DD-PBE0 on HSE06 geometries run on monoclinic HfO2 [P21/c], Na on Hf's site, charge -2, spin 1/2, about C1 symmetry, nucleus: Hf with 7 O at 1.98 to 2.28 Å, 4.68 Å from the atom with the most spin (remark: this charge is never the stable one; the isotropic part lacks core polarization) finished: isotropic ¹⁷⁷Hf hyperfine coupling a = 2.05 MHz, axial ¹⁷⁷Hf hyperfine coupling b (A∥ = a + 2b) = 0.30 MHz